DFT results

At the PBEsol level, monoclinic Br$_3$Cl$_3$K$_2$Te (Cm) shows a hole mass (harmonic mean over directions) of 1.465 m_e.
According to r2SCAN+D4, rhombohedral BaO$_6$S$_2$Sr (R$\bar{3}$) has a hole mass (harmonic mean over directions) of 4.179 m_e.
According to rVV10, monoclinic BrI$_3$Sn (P2$_1$) (remark: doubtful) has a hole mass (harmonic mean over directions) of 1.279 m_e.
According to rev-vdW-DF2, monoclinic Ga$_4$In$_2$SSe$_2$Te$_3$ (Cm) has a hole mass (harmonic mean over directions) of 0.764 m_e.